DFT results

According to PET-OMAD-S (machine-learned potential), a neutral missing ruthenium atom (V$_{\mathrm{Ru}}$) (site 1 of 11) in Ru$_{15}$Rh (Amm2) (supercell of 48 atoms, under ruthenium-rich conditions) has an energy of formation of 2.64 eV. At the r2SCAN level, a neutral missing niobium atom (V$_{\mathrm{Nb}}$) (site 3 of 3) in Hf$_{5}$Nb$_{3}$CN$_{7}$ (Pm) (relative to the pure elements, supercell of 32 atoms) shows an energy of formation of 0.29 eV. At the r2SCAN level, Ag6Cu3AlIn2 (C2/m) shows a ρ$_{calc}$ of 9.276 g/cm3, a ⟨d$_{NN}$⟩ of 2.762 Å, a unit-cell parameter a of 9.962 Å, a b-axis lattice constant of 5.676 Å, a cell length c of 6.932 Å and a β (conventional cell) of 91.04 degrees. According to LDA, InSbSe$_{2}$(11-20) (R-3m) (slab thickness = 14.6 Å) has a workfunction of 4.35 eV. According to r2SCAN, a neutral interstitial helium atom (He$_{\mathrm{i}}$) in glaserite-type Cs$_{3}$NaMo$_{2}$O$_{8}$ (simulation box of 28 atoms) has a theoretical max. energy gap near E$_{F}$ of 4.866 eV and a theoretical energy gap between occupied and unoccupied states of 4.866 eV. According to HSE06, Ag substituting for Pt in PtCu6 (R-3m) (1 in 4) has a near-Fermi-level density of states (DOS, window half-width ≈ 0.4 eV) of 0.226 states/eV per atom. At the N12 level, LiSn2BiSe4 (P2/m) shows a theoretical energy gap between occupied and unoccupied states of 0.000 eV. According to HSE06, a neutral missing potassium atom (V$_{\mathrm{K}}$) (site 2 of 2) in K$_{2}$CaSnO$_{4}$ (P2/m) (simulation box of 32 atoms) has a theoretical max. energy gap near E$_{F}$ of 3.248 eV, a theoretical energy gap between occupied and unoccupied states of 0.256 eV, a cell spin magnetic moment of 1 Bohr magnetons and a largest local spin magnetic moment μ$_{spin}$ of 0.174 Bohr magnetons. According to r2SCAN, a neutral missing copper atom (V$_{\mathrm{Cu}}$) (site 2 of 4) in Au$_{3}$Cu$_{4}$InSn$_{8}$ (P3m1) (relative to the pure elements, supercell of 48 atoms) has an energy of formation of 0.39 eV. At the r2SCAN level, the (100) surface of MoNi8 (I4/mmm) (14.9 Å film) (remark: doubtful: the cells may be in different spin or electronic states, so their differences needn't come from the stated change) shows a workfunction of 4.83 eV. According to PBEsol, SrPdP (P6$_{3}$/mmc) has a near-Fermi-level density of states (DOS, window half-width ≈ 0.2 eV) of 0.600 states/eV per atom, an isotropic shear modulus μ (Hill approximation) of 34.76 GPa, an aggregate Young's modulus Y (VRH) of 91.48 GPa, an elastic modulus C$_{11}$ of 159.2 GPa, an elastic modulus C$_{12}$ of 98.40 GPa and an elastic modulus C$_{13}$ of 41.20 GPa. According to HSE06, Ba$_{5}$SSe$_{4}$ (Immm) has an enthalpy of formation of -2.30 eV/atom. According to PBEsol+DMFT, bromine on the chlorine site (Br$_{\mathrm{Cl}}$) in Rb$_{2}$MnHgCl$_{6}$ (I4/mmm) (1 out of 18) (remark: not the ground state) has a highest long-lived on-site d-electron moment in the paramagnetic (PM) phase of 4.793 Bohr magnetons and a largest instantaneous d-shell moment m$_{inst}$ of 4.815 Bohr magnetons. At the r²SCANh level, scheelite-type BaWO$_{4}$ shows a theoretical max. energy gap near E$_{F}$ of 6.168 eV and a theoretical energy gap between occupied and unoccupied states of 6.168 eV. According to BEEF-vdW, a neutral tantalum antisite on the molybdenum site (Ta$_{\mathrm{Mo}}$) (site 3 of 3) in TaNb$_{4}$Mo$_{5}$ (P4/mmm) (relative to the pure elements, supercell of 40 atoms) (remark: doubtful: it includes the strain energy of another functional's geometry) has an energy of formation of 0.31 eV. At the vdW-DF level, ScFeGe(100) (I4/mmm) (slab thickness = 7.8 Å) shows a magnetic moment of 0.27 Bohr magnetons per atom. According to vdW-DF-C09, a neutral yttrium antisite on the ruthenium site (Y$_{\mathrm{Ru}}$) in KYRuH$_{6}$ (F-43m) (simulation box of 72 atoms) has a cell spin magnetic moment of 1 Bohr magnetons and a largest local spin magnetic moment μ$_{spin}$ of 0.379 Bohr magnetons. At the MACE-MPA-0 (machine-learned potential) level, VNiGa (P6$_{3}$/mmc) shows a K$_{0}$ of 149 GPa. According to r²SCAN+SOC, barium on the strontium site (Ba$_{\mathrm{Sr}}$) in SrCa$_{7}$ (Fm-3m) (1 out of 4) has a substitutional energy of 0.16 eV. At the WC level, Sc$_{2}$FeAg(110) (P4/mmm) (slab thickness = 8.8 Å) (remark: doubtful) shows a workfunction of 3.32 eV. According to PBEsol, a neutral Ge vacancy in La2Fe2GeSi (P4mm) (24-atom cell, from the pure elements) has an energy of formation of 3.84 eV. At the PBEsol+DMFT level, Mn$_{2}$Fe$_{2}$Pd$_{3}$Ni (F222) shows a highest long-lived on-site d-electron moment in the paramagnetic (PM) phase of 3.749 Bohr magnetons and a largest instantaneous d-shell moment m$_{inst}$ of 3.870 Bohr magnetons. According to HSE06, the (010) surface of MgCd3Te4 (Cm) (4.6 Å film) has an electron affinity of 2.99 eV. At the PBEsol+U level, KGdS$_{2}$ (R-3m) shows a largest local spin magnetic moment μ$_{spin}$ of 7.016 Bohr magnetons.